formula & space group & theory & computed bandgap energy [eV] \\
\hline
Tl3Cu3Ta2S8 & #5 & DFT-r2SCAN & 2.06 \\